Computed values

r2SCAN on HSE06 geometries gives Cr$_{\mathrm{Ga}}$ in GaN (gallium nitride) (charge -1, spin 2, about C3v symmetry, nucleus: Ga with 4 N at 1.92 to 1.97 Å, 3.17 Å from the atom with the most spin, mean of 3 alike) (remark: the isotropic part lacks core polarization; in a test radical the isotropic part was over 25% off the all-electron value) an A$_{iso}$(⁶⁹Ga) of 26.8 MHz and a dipolar hyperfine coupling T(⁶⁹Ga) (A∥ = A$_{iso}$ + 2T) of 0.89 MHz.